CuScF4 [P-43m], external pressure of 4 GPa
functional: rev-vdW-DF2
volume: 15.1 Å3/atom